Simulation summary

Calculations on VMn2Tl (Fm-3m) with BLYP (remark: doubtful) yield a density of states within about 0.2 eV of the Fermi level of 0.739 states/eV per atom, a mean Fermi velocity of 3.025 10⁵ m/s, a spin polarisation near the Fermi level of -16.07 % and a largest spin moment on one atom of 3.254 μB.